PBE run on Mn3YB2 [P6/mmm, #191] finished: net magnetization = 0.8 μ_B/atom